Computed values

r2SCAN+U gives quadruple perovskite NdCu₃Fe₄O₁₂ (remark: 4f levels left out) a calculated direct gap Eg^dir of 1.02 eV. HSE06 hybrid DFT gives Al4GeC4 in P63mc a calculated direct gap Eg^dir of 2.43 eV and a calculated Eg (with SOC) of 1.62 eV. HSE06 hybrid DFT predicts that CdAsP in I2₁2₁2₁ has a calculated direct gap Eg^dir of 1.76 eV, a calculated Eg (with SOC) of 1.16 eV, a mass density of 5.05 g/cc and a formation energy ΔEcp relative to the most competing phases of 37 meV/atom. r2SCAN meta-GGA gives SrCaYBiO6 in P21 a calculated direct gap Eg^dir of 2.99 eV.